Computed values

## monoclinic PdPt2Cl6 in C2/m
GLLB-SC results
calculated bandgap Eg from the GLLB-SC potential: 1.29 eV

## orthorhombic dicalcium silicide
GLLB-SC results
calculated bandgap Eg from the GLLB-SC potential: 1.02 eV
experiment: band gap 0.9 eV (298 K)